RbMg6(BF4)F12 (space group C2/m) was studied in r²SCAN, where its weighted surface energy γ̄ (Wulff shape) equals 0.22 J m⁻², its percentage area of the main crystallographic form in the equilibrium habit equals 75 %, its flatness of the equilibrium crystal shape equals 4.99, its degree of elongation of the equilibrium particle shape equals 1.29 and its formation energy at a particle size of 5 nm equals -3.614 eV atom⁻¹.
Within r2SCAN+rVV10, SnTe (space group I4/m) is found to have a weighted surface energy γ̄ (Wulff shape) of 0.26 J m⁻², a flatness of the equilibrium crystal shape of 1, a degree of elongation of the equilibrium particle shape of 1.93, a degree of sphericity of the equilibrium crystal habit of 0.83 and a formation energy at a particle size of 5 nm of -0.138 eV atom⁻¹.
Within r²SCAN, PbHf7O15 (space group P21) is found to have a weighted surface energy γ̄ (Wulff shape) of 0.75 J m⁻², a percentage area of the main crystallographic form in the equilibrium habit of 63 % and a flatness of the equilibrium crystal shape of 3.19.
Within r2SCAN+rVV10, Tb3Mg2B4 (space group P-3m1) is found to have a weighted surface energy γ̄ (Wulff shape) of 1.24 J m⁻², a percentage area of the main crystallographic form in the equilibrium habit of 28 %, a flatness of the equilibrium crystal shape of 1.42, a degree of elongation of the equilibrium particle shape of 1, a degree of sphericity of the equilibrium crystal habit of 0.92 and a formation energy at a particle size of 5 nm of -0.262 eV atom⁻¹.
Within r²SCAN, KReO4 (space group I41/a) is found to have a weighted surface energy γ̄ (Wulff shape) of 0.22 J m⁻², a percentage area of the main crystallographic form in the equilibrium habit of 47 %, a flatness of the equilibrium crystal shape of 1.04, a degree of elongation of the equilibrium particle shape of 1, a degree of sphericity of the equilibrium crystal habit of 0.93 and a formation energy at a particle size of 5 nm of -2.024 eV atom⁻¹.
Within r²SCAN, cubic TiAl3 is found to have a weighted surface energy γ̄ (Wulff shape) of 1.09 J m⁻², a percentage area of the main crystallographic form in the equilibrium habit of 96 %, a flatness of the equilibrium crystal shape of 1, a degree of elongation of the equilibrium particle shape of 1, a degree of sphericity of the equilibrium crystal habit of 0.86 and a formation energy at a particle size of 5 nm of -0.262 eV atom⁻¹.
Within r²SCAN, Pt3Sc2Te3 (space group Imm2) is found to have a weighted surface energy γ̄ (Wulff shape) of 0.81 J m⁻², a percentage area of the main crystallographic form in the equilibrium habit of 22 %, a flatness of the equilibrium crystal shape of 1.1 and a degree of elongation of the equilibrium particle shape of 1.06.
Within r2SCAN+rVV10, Mg2Sc3S5 (space group I4/mmm) (face: (0 0 1)) is found to have a weighted surface energy γ̄ (Wulff shape) of 0.73 J m⁻², a percentage area of the main crystallographic form in the equilibrium habit of 57 %, a flatness of the equilibrium crystal shape of 1.19, a degree of elongation of the equilibrium particle shape of 1, a degree of sphericity of the equilibrium crystal habit of 0.82 and a formation energy at a particle size of 5 nm of -1.838 eV atom⁻¹.